Computed values

| Formula | Space group | System | Theory | Remark | Ionization energy [eV] |
|---|---|---|---|---|---|
| LaHBr₂ | P6₃/mmc | atomically thin sheet, 1 layer | EV93 | - | 6.92 |
| Ga2SnI6 | R3 | sheet, 4 layers | LDA | - | 5.95 |
| (100) NbAsO₅ surface | P4/n | 9.9 Å film | optB86b-vdW | - | 7.74 |
| iridium fluoride (IrF₃) | R3̄c | (112̄0) surface, 9.9 Å film | HISS+SOC | - | 8.49 |
| cesium potassium sodium telluride (CsKNa₂Te₂) | P3̄m1 | (101̄0) surface, 13.9 Å film | r2SCAN | - | 4.12 |
| (112̄0) RbCaCO₃F surface | P6̄m2 | 5.1 Å film | GAM | - | 5.28 |
| calcium hafnium oxide (Ca₂Hf₃O₈) | C2/m | (110) surface, 5.5 Å film | HSE06 | - | 6.88 |
| LaSeO3F | P21/m | (010) surface, 7.4 Å film | HSE12s | doubtful: the cells may differ in a second way, such as a distortion that only some of them made, so their differences needn't come from the stated change | 7.54 |
| hafnium zirconium titanium sulfide (Hf₂ZrTi₂S₁₀) | C2/m | atomically thin sheet, 1 layer | HSE06+D3(BJ) | - | 6.75 |
| (110) wolframite-type ScTaO₄ surface | - | 11.0 Å film | HSE06 | - | 7.46 |
| (100) In₄AlPSb₄ surface | Imm2 | 8.9 Å film | PBEsol | - | 4.75 |
| potassium yttrium telluride (KYTe₂) | R3̄m | (101̄0) surface, 7.7 Å film | r2SCAN | - | 4.62 |
| yttrium hafnium oxide (Y₂HfO₅) | Cmcm | (001) surface, 5.4 Å film | HSE06@PBE | - | 5.19 |
| copper chromium sulfide (Cu₂CrS₄) | P4̄2m | atomically thin sheet, 2 layers | LDA | - | 5.68 |
| BaLaNO | R3m | (11-20) surface, 5.7 Å film | PBEsol | - | 2.19 |
| rubidium cobalt nickel sulfide (Rb₂Co₂NiS₄) | Fmmm | (110) surface, 9.8 Å film | vdW-DF2 | - | 4.00 |
| Fr2Zn2Te3 | C2/m | (010) surface, 11.2 Å film | PBEsol | doubtful: the cell's symmetry or starting geometry may have kept it from a lower structure | 4.05 |
| Cu2SiSSe2 | Cmc21 | (100) surface, 17.0 Å film | PBEsol | - | 4.92 |
| indium aluminum sulfide (InAlS₂) | C2 | (100) surface, 20.0 Å film | mBEEF | - | 4.91 |
| lead selenide (PbSe) | P6₃/mmc | (101̄0) surface, 7.3 Å film | r2SCAN | - | 5.02 |
| ScNbPt2Sn2 | Pmn21 | (100) surface, 8.8 Å film | rev-vdW-DF2 | - | 4.35 |
| manganese cobalt oxide (Mn₂CoO₆) | P3̄1m | atomically thin sheet, 2 layers | HSE03 | doubtful | 9.24 |
| iron palladium oxide (FePd₂O₆) | - | V(Fe)⁰ defect in a sheet, 36-atom cell | HSE06 | doubtful | 8.16 |
| lithium iron aluminum oxide (LiFeAl₂O₆) | C2/m | (010) surface, 12.6 Å film | r2SCAN | not the ground state | 6.53 |
| (112̄0) Mg₂Cd₃STe₄ surface | R3m | 6.7 Å film | HSE06 | - | 5.94 |
| magnesium scandium manganese oxide (MgSc₂MnO₆) | R3̄ | (112̄0) surface, 7.9 Å film | r2SCAN+rVV10 | - | 5.94 |
| TlCdInBr6 | P312 | (11-20) surface, 3.5 Å film | HSE06 | - | 7.70 |
| MgCuP | F-43m | (110) surface, 8.2 Å film | r2SCAN | - | 3.38 |
| CuAsF5 | C2/c | sheet, 1 layer | HLE16 | not the ground state | 10.85 |
| KHO | P21/c | (010) surface, 9.8 Å film | TASK | - | 3.91 |
| YFBr₂ | - | V(Br)⁰ defect in a sheet, 36-atom cell | HSE06 | doubtful | 3.97 |
| (100) In₃Al₂P₂As₃ surface | Imm2 | 4.1 Å film | HISS | - | 5.96 |